DFT results

We ran r²SCAN on oxygen vacancy in TiN(001)/m-HfO2(010)/TiN(001) stack with oxygen content raised by 7.5 atoms per nm² (in monoclinic HfO2, 4.4 Å from the outermost electrode layer at interface 2, site with 3 Hf nearest neighbours, areal density 9.4×10¹³ cm⁻²) (remark: one site in one model) and found that its Bader electrons gained by the electrode from the defect is 0.71 and its minimum Hf-Hf distance across the vacant site is 3.68 angstrom.

We ran LAK on interstitial N in a stack of amorphous HfO2 and amorphous SiO2 between TiN(001) electrodes with 1.7 more O per nm² (2.1 Å from the electrode's outer plane at interface 1 (with the amorphous HfO2), 8.6×10¹³ per cm²) (remark: one site in one model; the defect moves or rebonds away from this site) and found that its Bader electrons gained by the electrode from the defect is -1.34 and its net Bader charge of the N atom is -1.67 e.